crystal  space group  functional  atomic volume [A^3/atom]
Sr11Lu24MgO48  Imm2, #44  r2SCAN  14.0
Ba6Ge5N2  Pmmn, #59  r2SCAN  29.5